formula; space group; theory; result; measured
Ag2AlBS4; I-4; Boltzmann equation in the hybrid HSE06; "off-diagonal share of the lattice thermal conductivity at room temperature in an HSE06 BTE calculation 12.57 %; κ_lat anisotropy (most conductive over least conductive direction) at room temperature in HSE06 1.1; κL along the lowest-κL direction (HSE06, 300 K) 1.34 W/mK; mean relative phonon linewidth at room temperature (HSE06) 3.7 %; mean phonon thermal conductivity at room temperature from Boltzmann transport with the HSE06 hybrid functional 1.43 W/mK"; -
CuZnGaSe3; Cm; Boltzmann equation in the hybrid HSE06; "off-diagonal share of the lattice thermal conductivity at room temperature in an HSE06 BTE calculation 1.49 %; ratio of κL along the most conductive direction to that along the least conductive at room temperature (Boltzmann transport, HSE06) 1.21; LTC in the most thermally resistive direction at room temperature from the phonon Boltzmann equation at the HSE06 level 6.29 W/mK; average phonon broadening relative to mode frequency at room temperature from the BTE with the HSE06 hybrid functional 1.95 %; orientation-averaged phonon thermal conductivity at room temperature calculated with the HSE06 hybrid functional 6.95 W/mK"; -
CrVMoO7; P-1; Boltzmann equation in the hybrid HSE06; "off-diagonal share of the lattice thermal conductivity at room temperature in an HSE06 BTE calculation 11.33 %; average phonon broadening relative to mode frequency at room temperature from the BTE with the HSE06 hybrid functional 2.13 %"; -
ScV2O6; Cm; Boltzmann equation in the hybrid HSE06; "off-diagonal share of the lattice thermal conductivity at room temperature in an HSE06 BTE calculation 17.43 %; average phonon broadening relative to mode frequency at room temperature from the BTE with the HSE06 hybrid functional 4.40 %"; -
BiO2 (bismuth dioxide); C2/c; Boltzmann equation in the hybrid HSE06; "off-diagonal share of the lattice thermal conductivity at room temperature in an HSE06 BTE calculation 7.02 %; ratio of κL along the most conductive direction to that along the least conductive at room temperature (Boltzmann transport, HSE06) 1.53; LTC in the most thermally resistive direction at room temperature from the phonon Boltzmann equation at the HSE06 level 3.53 W/mK; average phonon broadening relative to mode frequency at room temperature from the BTE with the HSE06 hybrid functional 2.49 %; mean phonon thermal conductivity at room temperature from Boltzmann transport with the HSE06 hybrid functional 4.19 W/mK; κl,avg (HSE06, T = 300 K, grain size 20 nm) 2.2 W/mK"; -
CuZn2GaTe4; I-42m; Boltzmann equation in the hybrid HSE06; "off-diagonal share of the lattice thermal conductivity at room temperature in an HSE06 BTE calculation 1.27 %; ratio of κL along the most conductive direction to that along the least conductive at room temperature (Boltzmann transport, HSE06) 1.04; LTC in the most thermally resistive direction at room temperature from the phonon Boltzmann equation at the HSE06 level 10.51 W/mK; average phonon broadening relative to mode frequency at room temperature from the BTE with the HSE06 hybrid functional 1.10 %; orientation-averaged phonon thermal conductivity at room temperature calculated with the HSE06 hybrid functional 10.7 W/mK"; -
Sr6SnO8; Fm-3m; Boltzmann equation in the hybrid HSE06; "off-diagonal share of the lattice thermal conductivity at room temperature in an HSE06 BTE calculation 6.92 %; ratio of κL along the most conductive direction to that along the least conductive at room temperature (Boltzmann transport, HSE06) 1.00; LTC in the most thermally resistive direction at room temperature from the phonon Boltzmann equation at the HSE06 level 5.04 W/mK; mean relative phonon linewidth at room temperature (HSE06) 2.8 %; orientation-averaged phonon thermal conductivity at room temperature calculated with the HSE06 hybrid functional 5.04 W/mK"; -
BaCuScS3; Cmcm; Boltzmann equation in the hybrid HSE06; "off-diagonal share of the lattice thermal conductivity at room temperature in an HSE06 BTE calculation 6.11 %; ratio of κL along the most conductive direction to that along the least conductive at room temperature (Boltzmann transport, HSE06) 1.88; LTC in the most thermally resistive direction at room temperature from the phonon Boltzmann equation at the HSE06 level 2.17 W/mK; average phonon broadening relative to mode frequency at room temperature from the BTE with the HSE06 hybrid functional 2.34 %; mean phonon thermal conductivity at room temperature from Boltzmann transport with the HSE06 hybrid functional 2.89 W/mK; κl,avg (HSE06, T = 300 K, grain size 50 nm) 1.9 W/mK"; -
ScInO3; R-3; Boltzmann equation in the hybrid HSE06; "off-diagonal share of the lattice thermal conductivity at room temperature in an HSE06 BTE calculation 3.19 %; ratio of κL along the most conductive direction to that along the least conductive at room temperature (Boltzmann transport, HSE06) 1.03; LTC in the most thermally resistive direction at room temperature from the phonon Boltzmann equation at the HSE06 level 10.74 W/mK; average phonon broadening relative to mode frequency at room temperature from the BTE with the HSE06 hybrid functional 1.80 %; orientation-averaged phonon thermal conductivity at room temperature calculated with the HSE06 hybrid functional 11.0 W/mK"; -
NiWO4; P2/c; Boltzmann equation in the hybrid HSE06; "off-diagonal share of the lattice thermal conductivity at room temperature in an HSE06 BTE calculation 3.89 %; average phonon broadening relative to mode frequency at room temperature from the BTE with the HSE06 hybrid functional 1.76 %"; -
CaFe2O4-type strontium indate; -; Boltzmann equation in the hybrid HSE06; "off-diagonal share of the lattice thermal conductivity at room temperature in an HSE06 BTE calculation 7.00 %; ratio of κL along the most conductive direction to that along the least conductive at room temperature (Boltzmann transport, HSE06) 2.09; LTC in the most thermally resistive direction at room temperature from the phonon Boltzmann equation at the HSE06 level 4.57 W/mK; average phonon broadening relative to mode frequency at room temperature from the BTE with the HSE06 hybrid functional 2.20 %; mean phonon thermal conductivity at room temperature from Boltzmann transport with the HSE06 hybrid functional 6.39 W/mK; κl,avg (HSE06, T = 300 K, grain size 20 nm) 3 W/mK"; -
In2O3 (indium(III) oxide); Pbcn; Boltzmann equation in the hybrid HSE06; "off-diagonal share of the lattice thermal conductivity at room temperature in an HSE06 BTE calculation 4.00 %; ratio of κL along the most conductive direction to that along the least conductive at room temperature (Boltzmann transport, HSE06) 1.01; LTC in the most thermally resistive direction at room temperature from the phonon Boltzmann equation at the HSE06 level 10.82 W/mK; average phonon broadening relative to mode frequency at room temperature from the BTE with the HSE06 hybrid functional 2.00 %; orientation-averaged phonon thermal conductivity at room temperature calculated with the HSE06 hybrid functional 10.9 W/mK"; In2O3 (cubic, Ia-3): thermal conductivity = 13.09 W/(m K) (single crystal, 298 K)
Ca4YO(BO3)3 (yttrium calcium oxyborate); Cm; Boltzmann equation in the hybrid HSE06; "off-diagonal share of the lattice thermal conductivity at room temperature in an HSE06 BTE calculation 33.97 %; ratio of κL along the most conductive direction to that along the least conductive at room temperature (Boltzmann transport, HSE06) 1.32; LTC in the most thermally resistive direction at room temperature from the phonon Boltzmann equation at the HSE06 level 1.61 W/mK; average phonon broadening relative to mode frequency at room temperature from the BTE with the HSE06 hybrid functional 5.74 %; orientation-averaged phonon thermal conductivity at room temperature calculated with the HSE06 hybrid functional 1.79 W/mK"; thermal conductivity = 3.01 W/(m K) (single crystal, along Z, 293 K, along dielectric axis Z)
Ba2Sn3O8; P63mc; Boltzmann equation in the hybrid HSE06; "off-diagonal share of the lattice thermal conductivity at room temperature in an HSE06 BTE calculation 8.88 %; κ_lat anisotropy (most conductive over least conductive direction) at room temperature in HSE06 1.35; κL along the lowest-κL direction (HSE06, 300 K) 2.93 W/mK; mean relative phonon linewidth at room temperature (HSE06) 1.8 %; mean phonon thermal conductivity at room temperature from Boltzmann transport with the HSE06 hybrid functional 3.62 W/mK"; -
ZnTiN2 (zinc titanium nitride); Pna21; Boltzmann equation in the hybrid HSE06; "off-diagonal share of the lattice thermal conductivity at room temperature in an HSE06 BTE calculation 0.92 %; κ_lat anisotropy (most conductive over least conductive direction) at room temperature in HSE06 1.03; κL along the lowest-κL direction (HSE06, 300 K) 24.63 W/mK; mean relative phonon linewidth at room temperature (HSE06) 1.2 %; mean phonon thermal conductivity at room temperature from Boltzmann transport with the HSE06 hybrid functional 24.95 W/mK"; -
CuCdF4; I4/mcm; Boltzmann equation in the hybrid HSE06; "off-diagonal share of the lattice thermal conductivity at room temperature in an HSE06 BTE calculation 18.62 %; mean relative phonon linewidth at room temperature (HSE06) 5.4 %"; -